Computed values

Within sX-LDA, Ba2SrSO6 (Fm-3m, no. 225) (under 3 GPa pressure) is found to have a calculated lowest direct bandgap of 5.556 eV.

Within TM, Hf2TiN (P6_3/mmc, no. 194) is found to have a cell volume per atom of 16.0 Å³ per atom.

SnGe2Si5 (Pmm2, no. 25) (biaxial ε∥ = -1.2%, (100) plane) was studied in GFN1-xTB (tight binding), where its ΔE vs. the undeformed cell equals 3.084 meV per atom and its average in-plane normal stress (+ tensile, − compressive) equals -1.701 GPa.

Within GGA-PBEsol, HfGaS (P4/nmm, no. 129) is found to have a resistivity ρ at 300 K of 23.1 μΩ cm.

Within AK13, BaB2HfO6 (R-3) is found to have an effective mass of electrons of 1.63 m_0.

Within rVV10, Mo4S3SeTe4 (P3m1) (+1.6% biaxial strain in the (0001) plane) is found to have a cell volume per atom of 23.1 Å³ per atom.

Within MACE-MPA-0 (machine-learned potential), MnSiO3 (R-3, no. 148) (biaxial ε∥ = -0.8%, (0001) plane) is found to have a ΔE vs. the undeformed cell of 1.733 meV per atom and an average in-plane normal stress (+ tensile, − compressive) of -3.488 GPa.

Within SevenNet-l3i5 (machine-learned potential), Ce2Co2Si3Ge3 (C2, no. 5) is found to have an arithmetic mean of the Voigt and Reuss shear moduli of 40.21 GPa, a VRH Young's modulus of 107.9 GPa, an ω_max(Γ) of the simulation cell of 436.8 cm⁻¹, a CeCoGe3–CeCoSi3 mixing energy (I4mm endmembers as reference) of 3.671 meV per atom, a Poisson's ratio νH in the Hill approximation of 0.342 and a speed of sound (longitudinal, polycrystalline) of 4.945 km s⁻¹.